We ran r2SCAN+rVV10 on BaCmAgPo₃ in Cmcm and found that its average volume of barium atoms by Bader partitioning is 29.3 Å³, its average QTAIM atomic volume of Cm is 22.9 Å³, its average volume of silver atoms by Bader partitioning is 23.7 Å³ and its average volume of polonium atoms by Bader partitioning is 44.3 Å³.
We ran r2SCAN meta-GGA on MnFeB in P1̄ and found that its average volume of manganese atoms by Bader partitioning is 9.8 Å³, its average volume of iron atoms by Bader partitioning is 10.1 Å³ and its average volume of boron atoms by Bader partitioning is 8.4 Å³.
We ran r2SCAN meta-GGA on Pt₅Ag₆ in C2/m and found that its average volume of platinum atoms by Bader partitioning is 17.6 Å³ and its average volume of silver atoms by Bader partitioning is 15.1 Å³.
When Sr₃ZnRu₂O₉ in P3̄m1 is calculated with r2SCAN meta-GGA, the average volume of strontium atoms by Bader partitioning is 15.9 Å³, the average volume of zinc atoms by Bader partitioning is 7.8 Å³, the average volume of ruthenium atoms by Bader partitioning is 9.4 Å³ and the average volume of oxygen atoms by Bader partitioning is 12.2 Å³.